{"formula": "aqueous Si-N bond scission in Si(NH2)2(OH)-N(SiH3)2 (a cluster representing silicon nitride) by H3PO4 in the presence of H3O⁺", "case": "3 more waters included explicitly, 1 mol dm⁻³ etchant with its components already associated, proceeds associatively, not by the lowest path found", "xc": "PBE0-D3(BJ)/SMD//B3LYP-D4", "remark": "this method missed its lab check; ωB97M-V's Si-N barriers are far below those from measured etch rates", "Gibbs energy barrier at 25 °C (largest rise from the reactants or any minimum reached first) [kJ/mol]": 40.4}
{"formula": "reaction Si3H8* → SiH3SiH2* + SiH3* on Ru/Si-terminated CsCl-type RuSi(110) precovered with 3.1 PF3 per nm²", "case": "supercell area of 0.97 nm²", "xc": "r2SCAN+rVV10//rev-vdW-DF2", "remark": "the same calculation in rev-vdW-DF2 missed its lab check on clean surfaces' barriers; the saddle has no imaginary mode on a rigid slab; the barrier may be too low, as DFT didn't follow the whole path", "energy of the transition state relative to the gas-phase reactant [eV]": -1.52, "energy of the transition state less that on the clean surface, both relative to the gas [eV]": 1.36}
{"formula": "gaseous Ti(OtBu)2", "case": "name: bis(tert-butoxo)titanium", "xc": "G0W0@ωB97X-D3(BJ)//ωB97X-D3(BJ)", "remark": "not checked against measurements", "binding energy of occupied level 1 (counted from the highest, with levels of like energy grouped) [eV]": 6.4, "binding energy of occupied level 2 (counted from the highest, with levels of like energy grouped) [eV]": 7.6, "binding energy of occupied level 3 (counted from the highest, with levels of like energy grouped) [eV]": 9.8, "binding energy of occupied level 4 (counted from the highest, with levels of like energy grouped) [eV]": 10.3, "binding energy of occupied level 5 (counted from the highest, with levels of like energy grouped) [eV]": 12.4, "binding energy of occupied level 6 (counted from the highest, with levels of like energy grouped) [eV]": 12.7}
{"formula": "4H-carborundum", "sg": "P63mc", "case": "O_i-Ga_Si associate, 4H polytype, charge 0, spin 1/2, on the quasi-cubic site of Si, about Cs symmetry, nucleus: C with 4 Si at 1.86 to 1.90 Å, 2.83 Å from the atom with the most spin, mean of 2 alike", "xc": "HSE", "principal ¹³C hyperfine value (smallest in size) [MHz]": 16.7, "principal ¹³C hyperfine value (middle in size) [MHz]": 17.0, "principal ¹³C hyperfine value (largest in size) [MHz]": 28.2, "core-polarization part of the isotropic ¹³C hyperfine coupling [MHz]": -3.46}
{"formula": "β-Si3N4 (0001) surface without adsorbates", "case": "C atom (bonded to 3 H and N; one of 4 alike) of intact adsorbed W(NtBu)2(NMe2)2, adsorbed at a surface density of 0.67 × 10¹⁴ per cm²", "xc": "HSE06 ΔSCF on r2SCAN+rVV10 geometries", "remark": "its lab check passed, but had no case like this; the surface is metastable, as it has a lower form; partly dissociated, with a bond stretched by over 18%", "core-level C 1s binding energy (from the vacuum level of the adsorbate-free surface, calibrated to one measured line) [eV]": 291.06}
{"formula": "aluminium nitride (AlN)", "case": "Zr_Al-B_Al associate, charge -1, spin 1, about Cs symmetry, nucleus: Zr with 5 N at 2.13 to 2.60 Å, part of the defect and with the most spin", "xc": "HSE", "remark": "sensitive to the k-mesh", "net spin on the atom (in its Voronoi cell) [electrons]": 0.973, "net s spin on the atom (in its PAW sphere) [electrons]": 0.070, "net p spin on the atom (in its PAW sphere) [electrons]": 0.009, "net d spin on the atom (in its PAW sphere) [electrons]": 0.580, "net f spin on the atom (in its PAW sphere) [electrons]": 0.002}
{"formula": "a-In-Zn-O (cation ratio In:Zn = 1:1)", "case": "O atom (bonded to 3 In and 1 Zn; 3.03 Å from the defect) at an O vacancy with one H 4.6 Å away (charge -1; as H on metal; the missing O was bonded to 3 In and 1 Zn; the metals nearest to the vacant site are In at 1.7 Å, In at 2.3 Å, In at 2.5 Å, In at 2.5 Å and Zn at 3.5 Å)", "xc": "r²SCAN", "remark": "not checked against measurements; a learned potential made the glass; it may ionize in a larger cell; metals trap two of the electrons, and in HSE06 such forms are almost never as stable as charge +1; without the cell's charged background, about 0.2 eV higher per unit of positive charge; with the core hole its sign may differ", "initial-state O 1s binding-energy shift (relative to its element's mean in the defect-free film) [eV]": -0.29, "initial-state O 1s binding-energy shift (relative to the same atom without the defect) [eV]": -0.60}
{"formula": "uncovered, distorted (100) face of TaN in its cubic phase", "case": "Cl atom (bonded to Mo, and to Ta of the surface; Cl-Mo 2.52 Å, Cl-surface Ta 2.46 Å; one of 2 alike) of intact adsorbed MoCl5, adsorbed at a surface density of 0.65 × 10¹⁴ per cm²", "xc": "r2SCAN ΔSCF on r2SCAN+rVV10 geometries", "remark": "its lab check passed, but had no case like this; the thin slab distorts; the surface is metastable, as it has a lower form; may be in another magnetic state; the slab is probably too thin, so it may be 0.4 eV off", "core-level Cl 2p3/2 binding energy (from the Fermi level, calibrated to one measured line) [eV]": 198.99}
{"formula": "bare rutile TiO2(110)", "case": "ordered monolayer of the thiol C6HF5S (R-SH → RS* + H*, R = pentafluorophenyl, H* on a surface anion), 3.49 molecules per nm², 2 per cell", "xc": "rev-vdW-DF2", "remark": "this kind of calculation missed its lab check; sensitive to the slab's thickness; such changes were mostly too negative; not every molecule is bonded to the surface; protons moved, so the layer isn't quite the equation's product", "change in work function on coating (the step in the vacuum level, with no band bending) [eV]": 0.69}
{"formula": "hydroxylated (-111) surface of monoclinic HfO2 (2.3 terminal OH/nm², 2.3 bridging OH/nm², 2.3 H2O/nm²)", "case": "F atom (bonded to 2 Hf of the surface) of reacted XeF2 (split into Xe (with no bond to the surface) and 2 × F (on Hf)), adsorbed at a surface density of 0.76 × 10¹⁴ per cm²", "xc": "r2SCAN+rVV10", "remark": "other products may be lower", "shortest bond length F-Hf (to the surface) [Å]": 2.12, "longest bond length F-Hf (to the surface) [Å]": 2.31, "height above the adsorbate-free surface's top heavy atom [Å]": -0.7}
{"formula": "a-SiC:H with 42 at.% H (modeled as Si40C44H60)", "case": "reaction Si-CH3 + CH3OH → Si-OCH3 + CH4 of one molecule with one Si-CH3 bond, d(Si–C) = 1.89 Å, bond selected for a low-lying product, attacked Si 4-fold coordinated by C, leaving C bonded to 3 H and 1 Si, angles 104°, 109°, 122° to the bond", "xc": "rev-vdW-DF2 on r2SCAN+rVV10 geometries", "remark": "not checked against measurements; the glass is a bond-switching model", "energy of the molecule beside the bond before it reacts (relative to the free gas and the empty glass) [eV]": -0.15}
{"formula": "a-In-Zn-O (cation ratio In:Zn = 1:5)", "case": "Zn atom (bonded to 5 O at 2.00 to 2.40 Å), quenched, defect-free, sample ID 5", "xc": "HSE06 on r2SCAN geometries", "remark": "such values missed their lab check; a learned potential made the glass", "quadrupole coupling C_Q of ⁶⁷Zn [MHz]": -11.6}
{"formula": "Ni2Al3", "sg": "P-3m1", "case": "Cl_i defect, stablest site, Cl surrounded by 4 Al atoms, host Ni shifted off lattice sites", "xc": "r²SCAN", "Bader charge of Cl [e]": -1.16, "Bader volume of Cl [Å³]": 20.2}
{"formula": "amorphous Ga-Zn oxide (Ga:Zn = 1:5)", "case": "Zn atom (with a share of the trapped electrons; neighbours O at 1.92 and 2.05 Å; nearest metal Zn at 2.41 Å; 1.84 Å from the defect) at an O vacancy holding one H (charge -1; as H on metal; the missing O was bonded to 4 Zn; nearest metals Zn at 1.6 Å, Zn at 1.8 Å, Zn at 1.8 Å, Zn at 2.5 Å and Zn at 3.4 Å)", "xc": "LAK ΔSCF on r2SCAN geometries", "remark": "not checked against measurements; a learned potential made the glass; metals trap two of the electrons, and in HSE06 such forms are almost never as stable as charge +1; without the cell's charged background, about 0.2 eV higher per unit of positive charge", "core-level Zn 2p binding-energy shift (relative to its element's mean in the defect-free film) [eV]": 0.16}
{"formula": "a-In-Zn-O (cation ratio In:Zn = 1:3)", "case": "O atom (bonded to 2 In and 2 Zn; 3.80 Å from the defect) at an O vacancy holding one H (charge -1; as H on metal; the missing O was bonded to 1 In and 3 Zn; nearest metals Zn at 1.9 Å, Zn at 2.0 Å, Zn at 2.1 Å, In at 2.2 Å and Zn at 3.1 Å)", "xc": "r²SCAN", "remark": "not checked against measurements; a learned potential made the glass; it may ionize in a larger cell; metals trap two of the electrons, and in HSE06 such forms are almost never as stable as charge +1; without the cell's charged background, about 0.2 eV higher per unit of positive charge; with the core hole its sign may differ", "initial-state O 1s binding-energy shift (relative to its element's mean in the defect-free film) [eV]": -0.42, "initial-state O 1s binding-energy shift (relative to the same atom without the defect) [eV]": -0.08}
{"formula": "acetylacetone (enol) adsorbed on fluorinated rutile GeO2(110), with 5.6 terminal F and 5.6 bridging F per nm²", "case": "coverage 0.93 per nm², intact", "xc": "RPBE-D3//r2SCAN+rVV10", "remark": "not checked against measurements; the gap nearly closes, so it's sensitive to the cell and method; depends on the slab's thickness", "adsorption energy (negative if bound) [eV]": -0.55}
{"formula": "α-Al2O3", "sg": "R-3c", "case": "Se on O's site, charge +4, Se relaxed off the site, like an interstitial beside a vacancy, no free-carrier scattering, averaged over directions", "xc": "r2SCAN + T-matrix and Boltzmann transport", "remark": "this method missed its lab check on dopants that give free carriers; the defect's scattering is probably a little low", "threshold defect concentration (lowering the lattice thermal conductivity at 300 K by 10%) [cm⁻³]": 1e+19, "threshold defect concentration (lowering the lattice thermal conductivity at 300 K by 50%) [cm⁻³]": 1.6e+20}
{"formula": "Si(110) surface with each topmost Si atom bonded to one H atom", "case": "etch step (*Si)Si(OH)3 + H2O(g) + H2O(g) → *SiH + H2O(g) + Si(OH)4(g) (H2O breaking the last Si-Si back bond, with a second H2O as the proton's relay; once the site has reacted with 2 H2O), cell area 1.25 nm²", "xc": "HSE06-D3(BJ)//r2SCAN+rVV10", "remark": "its k-points omit Γ, so the gap may be too wide", "theoretical gap of the thin slab with its surface states (before the step) [eV]": 2.50, "highest occupied level of the slab (before the step, relative to vacuum) [eV]": -5.47, "lowest unoccupied level of the slab (before the step, relative to vacuum) [eV]": -2.96}
{"formula": "Nb(110) + 13.0 S/nm² (adsorbed on the bare surface)", "case": "0.92 nm² supercell", "xc": "r2SCAN+rVV10", "remark": "a rebuilt layer, which a real surface needn't reach", "mean Bader charge before the modification (lifted surface Nb bonded to 1 S of the added atoms) [e]": 0.10, "mean Bader charge after the modification (lifted surface Nb bonded to 1 S of the added atoms) [e]": 0.19, "mean length of the intact back bonds to Nb before the modification (lifted surface Nb bonded to 1 S of the added atoms) [Å]": 2.821, "mean length of the intact back bonds to Nb after the modification (lifted surface Nb bonded to 1 S of the added atoms) [Å]": 2.937}
{"formula": "cobalt monosilicide (CoSi)", "sg": "P213", "case": "randomly distributed O interstitials, c = 12.0/100 per lattice site, FM starting guess", "xc": "GGA-PBEsol", "remark": "a cell changed shape, which a film might not allow; not fully relaxed", "root-mean-square displacement of the atoms from their lattice sites [Å]": 0.32, "largest principal strain against the perfect crystal at equal volume (in any cell, uncertain by up to 2 points) [%]": 3.1, "mean number of Si neighbors of an interstitial": 2, "mean number of Co neighbors of an interstitial": 2}
{"formula": "a-In–Ga–Zn–O with cation ratio In:Ga:Zn = 2:1:1", "case": "In atom (bonded to 6 O; 3.93 Å from the defect) at an O vacancy (charge +2; the missing O was bonded to 2 In and 1 Ga; nearest metals In at 2.0 Å, In at 2.3 Å, Ga at 2.5 Å, In at 3.1 Å and In at 3.4 Å)", "xc": "r²SCAN", "remark": "such values missed their lab check, which had only other elements; a learned potential made the glass; includes a lasting rearrangement of the glass", "quadrupole coupling C_Q of ¹¹⁵In [MHz]": -157, "field-gradient asymmetry η": 0.21}
{"formula": "Al", "sg": "Fm-3m", "case": "solute Ag on the (111) surface, unreconstructed, with the B step (close-packed, with a triangular microfacet), on the vicinal (332) surface with terraces 13.1 Å wide, one Ag per 8.5 Å of step, with Ag in place of a step-edge Al atom", "xc": "GGA-PBEsol", "remark": "converged only to about 0.04 eV", "change in the work function from the clean surface's [eV]": 0.03}
{"formula": "alpha-titanium", "case": "diffusion of the Ta_Ti-v_Ti complex, path: the lowest for long-range travel", "xc": "GGA-PBEsol", "remark": "a rival form or path lies close; this method missed its lab check", "migration barrier at a hydrostatic volume change of -1.5% [eV]": 0.448, "migration barrier at a hydrostatic volume change of +1.5% [eV]": 0.514, "migration barrier at -2% biaxial strain in the (001) plane [eV]": 0.411, "migration barrier at +2% biaxial strain in the (001) plane [eV]": 0.530, "migration barrier at -1% strain under uniaxial stress along [100] in the most favourable orientation [eV]": 0.451, "migration barrier at +1% strain under uniaxial stress along [100] in the most favourable orientation [eV]": 0.484}
{"formula": "a shorted capacitor of polar (Pca21) Hf0.5Zr0.5O2 (111) between Ru(0001) electrodes", "case": "6 cation planes thick, ordered alloy, hcp Ru strained to fit the film, abrupt single-domain model, polarization counted from cubic fluorite, with Zn in place of all the outermost cations and 1 O removed for each outermost cation at its top interface, polarized away from the top interface", "xc": "r2SCAN+rVV10", "remark": "not checked against measurements", "shift of the top interface's electron barrier from the stoichiometric interface's [eV]": 1.14}
{"formula": "ZrCp(NMe2)3 adsorbed on bare β-Ga2O3(010)", "case": "associative (non-dissociative) adsorption at 0.73 nm⁻²", "xc": "r2SCAN+rVV10", "remark": "the surface is metastable, as it has a lower form; a bond of the surface opens", "deformation energy of the surface [eV]": 2.07, "deformation energy of the adsorbate [eV]": 3.09, "interaction energy of the deformed adsorbate and surface [eV]": -9.84, "nonlocal dispersion term of the adsorption energy [eV]": -1.03}
{"formula": "Al/Ni(111) (single adatom, 1.5% biaxial compression)", "xc": "RPBE", "remark": "the same calculation in r2SCAN+rVV10 missed its lab check on metal adatoms", "adsorption energy from the free atom (negative if bound) [eV]": -3.472}
{"formula": "a-Ga-Zn-O (cation ratio Ga:Zn = 1:1)", "case": "O atom (bonded to 2 Ga and 1 Zn at 1.83 to 1.98 Å) (the higher in coupling of 2 such), quenched, defect-free, sample ID 6", "xc": "HSE06 on r2SCAN geometries", "remark": "such values missed their lab check; a learned potential made the glass", "quadrupole coupling C_Q of ¹⁷O [MHz]": 5.01}
{"formula": "dissociation of adsorbed Ru(acac)2(CO)2 into Ru(acac)(CO)2* and acac* on ruthenium(10-15) bearing an O precoverage of 5.9 nm⁻²", "case": "1.69 nm² cell, acac: acetylacetonate", "xc": "RPBE//rev-vdW-DF2", "remark": "the layer rearranges into a higher form than its reference, and a lower one may exist; the search may have missed a lower arrangement of the layer; DFT didn't follow the whole path; the reactant is unbound in this method, so this means little", "activation barrier from the adsorbed reactant [eV]": 1.04}
{"formula": "diamond(100)-(2×1), with one H on each dimer atom, after adsorbing 2.0 HF per nm²", "case": "1.01 nm² cell", "xc": "r2SCAN+rVV10", "remark": "a rebuilt layer, which a real surface needn't reach", "mean Bader charge (added H bonded to 1 F) [e]": 0.74, "mean H-F bond length (added H bonded to 1 F) [Å]": 0.937}
{"formula": "ethanethiol (EtSH) on the bare (100) facet of ZrN", "case": "associative (non-dissociative) adsorption at 0.73 nm⁻²", "xc": "rev-vdW-DF2", "shortest bond from adsorbate S to surface Zr [Å]": 2.81}
{"formula": "HfO2 model cluster HfF3-OHf(OH)3 at the third transition state of its hafnium–oxygen bond cleavage by H3PO4 in aqueous medium", "case": "3 further explicit waters, etchant at 1 mol/L, a path on which the metal first binds the new group; at this point: Hf-O breaks", "xc": "ωB97M-V/SMD//B3LYP-D4", "Hf-O Wiberg bond order (bond to the leaving group)": 0.06, "intrinsic atomic orbital charge on the central Hf [e]": 1.92, "intrinsic atomic orbital charge on the leaving O [e]": -0.79}
{"formula": "Ta(110) with 7.3×10¹⁴ F/cm² on its terrace", "case": "etch step *TaOF + *F → TaOF2(g) (the Ta is an adatom, and takes F from the terrace), 1.23 nm² supercell", "xc": "transition-state theory on r2SCAN+rVV10", "remark": "not checked against measurements; a higher saddle may lie on the way; the products lie above the transition state", "log10 of the rate constant of crossing the barrier in s⁻¹ (25 °C)": -2.3, "log10 of the rate constant of crossing the barrier in s⁻¹ (250 °C)": 4.3, "log10 of the rate constant of crossing the barrier in s⁻¹ (600 °C)": 7.9}